Simulation summary

crystal; symmetry; functional; formation energy [eV per atom]
Sn8SSe3Te4; R-3m; GGA-PBEsol; -0.37